DFT results

## CaMg5Sc4 (P4/mmm), neutral Sc-on-Mg antisite (site 1 of 3), 40-atom cell, from the pure elements
PBEsol results
E_f: 0.50 eV

## La-Sc-Ni compound LaScNi10 (Pmmm), neutral V_{Ni} defect (site 2 of 5), 24-atom cell, from the pure elements
MACE-MPA-0 (machine-learned potential) results
E_f: 1.49 eV

## chromium monosilicide (P4/nmm), neutral C_{i} defect, 32-atom cell, Cr-rich
HSE06 results
remark: doubtful: it includes the strain energy of another functional's geometry
E_f: 2.34 eV

## C1 Si7 Sn8 (Cm), neutral Sn_{i} defect, 48-atom cell, from the pure elements
PET-OMat-S (machine-learned potential) results
E_f: 1.31 eV

## N1 O5 Sc5 (C2/m), neutral V_{Sc} defect (site 3 of 3), 33-atom cell, from the pure elements
PBEsol results
E_f: 2.87 eV

## titanium niobium boride Ti2NbB4 (Immm), neutral V_{Nb} defect, 35-atom cell, from the pure elements
PET-OMat-S (machine-learned potential) results
E_f: 4.61 eV

## Ti2VMo5N4 (Pmm2), neutral Ti-on-Mo antisite (site 1 of 5), 24-atom cell, from the pure elements
HSE06 results
remark: doubtful: it includes the strain energy of another functional's geometry
E_f: -1.76 eV

## Y-Ir-In compound Y5Ir2In4 (Pbam), neutral In_{Ir} defect, 44-atom cell, from the pure elements
r²SCAN+SOC results
remark: doubtful: it includes the strain energy of another functional's geometry
E_f: 0.99 eV